* bare Mo(110), reaction Ru(EtCp)2 → C14H17Ru* + H* (by C-H scission; Ru(EtCp)2 = bis(ethylcyclopentadienyl)ruthenium) at a full inhibitor layer of butanal (bound by butanal → C4H7O* + ½ H2; 5.9 per nm²), less one molecule per cell,, 1.54 nm² cell: r²SCAN+rVV10 Bader charge on the reacting C atom in the transition state -0.23 e, Bader charge on the reacting H atom in the transition state -0.26 e
* bare W(110), reaction Hf(NMe2)4 → C8H23HfN4* + H* (by C-H scission; Hf(NMe2)4 = tetrakis(dimethylamido)hafnium) at a full inhibitor layer of ethanol (bound by EtOH → C2H5O* + ½ H2; 6.7 per nm²), 1.48 nm² cell: r²SCAN+rVV10 (remark: an unconfirmed saddle; the inhibitors move aside, over an unknown barrier) Bader charge on the reacting C atom in the transition state 0.47 e, Bader charge on the reacting H atom in the transition state -0.31 e
* bare Ru(0001) surface, reaction RuCpEt(CO)2 → Ru(C5H5)Et(CO)* + CO* (RuCpEt(CO)2 = dicarbonyl(cyclopentadienyl)(ethyl)ruthenium) at a full inhibitor layer of butanethiol (bound by BuSH → C4H9S* + ½ H2; 5.7 per nm²), less one molecule per cell,, slab cell with a surface area of 1.57 nm²: r²SCAN+rVV10 (remark: the inhibitors move aside, over an unknown barrier) Bader charge on the reacting C atom in the transition state 0.74 e
* clean TiN(100), reaction AlMe3 → C3H8Al* + H* (by C-H scission, on the surface's metal atoms; AlMe3 = trimethylaluminium), slab cell with a surface area of 1.16 nm²: r²SCAN+rVV10 Bader charge on the reacting C atom in the transition state -1.05 e, Bader charge on the reacting H atom in the transition state -0.27 e
* beta-Si3N4 (0001) surface, 6.0 NH2/nm² + 6.0 NH/nm², reaction N-SiH(NMe2)2* + H → N-SiH(NMe2)(NMeCH2)* + H2 (hydrogen abstraction by a radical; following N-H* + SiH(NMe2)3 → N-SiH(NMe2)2* + HNMe2; the grafted Si is bonded to one NH of the surface), lateral cell area of 1.50 nm²: r²SCAN+rVV10 Bader charge on the reacting C atom in the transition state 0.38 e
* amorphous TiO2 film surface with an areal OH density of 4.1/nm², reaction O-[C6H11]* + MoO2Cl2 → O-MoOCl2(O[C6H11])* at a full inhibitor layer of 3-hexyne (bound by hexyne + H* → C6H11*; 2.7 per nm²), slab cell with a surface area of 1.46 nm²: r²SCAN+rVV10 (remark: an unconfirmed saddle; one patch of a glass that a learned potential made) Bader charge on the reacting C atom in the transition state 0.86 e, Bader charge on the reacting Mo atom in the transition state 2.31 e
* bare Cu(111), reaction OctPO3H2 → C8H18O3P* + H* (by C-H scission; OctPO3H2 = octylphosphonic acid), 1.48 nm² cell: r²SCAN+rVV10 (remark: crowded by its periodic images) Bader charge on the reacting C atom in the transition state -0.19 e, Bader charge on the reacting H atom in the transition state -0.14 e
* α-cristobalite SiO2(101) with 4.9 single silanols per nm², reaction O-SiH2(NEt2)* + H → O-SiH2(NEtCHMe)* + H2 (hydrogen abstraction by a radical; following O-H* + SiH2(NEt2)2 → O-SiH2(NEt2)* + HNEt2; the grafted Si is bonded to one O of the surface), 1.63 nm² cell: r²SCAN+rVV10 (remark: charges from the smooth valence density) net Bader charge of the reacting C at the TS 0.31 e
* hydroxylated monoclinic ZrO2(-111) facet bearing 4.5 bridging OH groups per square nanometer, reaction Mo(CO)6 → MoC6O6* (in which its C bonds to the surface's O), slab cell with a surface area of 1.33 nm²: r²SCAN+rVV10 Bader charge on the reacting C atom in the transition state 0.94 e
* H-covered diamond(111), reaction H(g) + H* → H2(g) (abstraction by a radical) at a surface C atom, lateral cell area of 0.88 nm²: r²SCAN+rVV10 Bader charge on the reacting C atom in the transition state -0.09 e
* W native oxide, modeled as a-WO3 with 4.1 OH/nm², reaction butanal → C4H7O* + H* (by C-H scission), slab cell with a surface area of 1.46 nm²: r²SCAN+rVV10 (remark: an unconfirmed saddle; its electronic state is in doubt; one patch of a glass that a learned potential made) Bader charge on the reacting C atom in the transition state 1.01 e, Bader charge on the reacting H atom in the transition state 0.55 e
* clean GaN(0001) surface with gallium adatoms in a (2×2) arrangement, reaction C3H8(g) → CH(CH3)2* + H* (dissociative adsorption; CH(CH3)2 goes to the Ga rest atom and H to the Ga adatom) at an adatom and the nearest rest atom (bare Ga and bare Ga), lateral cell area of 1.05 nm²: r²SCAN+rVV10 Bader charge on the reacting C atom in the transition state -0.33 e, Bader charge on the reacting H atom in the transition state -0.10 e
* bare Co(0001) surface, reaction C6H17N2Si* + H2O → SiMe2(NMe2)2 + OH* at a full inhibitor layer of bis(dimethylamino)dimethylsilane (bound by SiMe2(NMe2)2 → SiC6H17N2* + ½ H2; 0.7 per nm²), slab cell with a surface area of 1.47 nm²: r²SCAN+rVV10 Bader charge on the reacting C atom in the transition state -1.19 e, Bader charge on the reacting O atom in the transition state -1.20 e, Bader charge on the reacting H atom in the transition state 0.49 e
* otherwise H-covered 4H-SiC(000-1), reaction NH2* → NH* + H* (decomposition of an adsorbed fragment; the group's H moves to a surface C atom that is two bonds from its site) at two neighbouring top atoms (C-NH2 and bare C), 0.98 nm² cell: r²SCAN+rVV10 Bader charge on the reacting C atom in the transition state -2.44 e, Bader charge on the reacting N atom in the transition state -0.93 e, Bader charge on the reacting H atom in the transition state 0.31 e
* bare Pt(111) surface, reaction Hf(NMe2)4 → C8H23HfN4* + H* (by C-H scission; Hf(NMe2)4 = tetrakis(dimethylamido)hafnium) at a full inhibitor layer of acetylacetone (enol) (bound by Hacac → C5H7O2* + ½ H2; 2.4 per nm²), less one molecule per cell,, slab cell with a surface area of 1.67 nm²: r²SCAN+rVV10 Bader charge on the reacting C atom in the transition state 0.61 e, Bader charge on the reacting H atom in the transition state -0.03 e